Computed values

| compound | symmetry | system | functional | remark | highest zone-center phonon [cm⁻¹] | experiment |
|---|---|---|---|---|---|---|
| Se | P3121 | +2.25% shear strain between [11-20] and [0001] | rev-vdW-DF2 | without LO-TO splitting | 198 | unstrained Se (trigonal, P3121): highest zone-centre phonon 237 cm⁻¹ (A1 mode, Raman scattering) |
| CaRu2Al3 | P4/mmm | - | GGA-PBEsol | without LO-TO splitting | 374 | - |
| VRh3 | Pm-3m | uniaxial strain ∥ [001]: -2.4% | HISS | without LO-TO splitting | 274 | - |
| TaNb2VC4 | P3m1 | on the lattice of TaNb2SiC4 | PET-OMat-S (machine-learned potential) | without LO-TO splitting | 635 | - |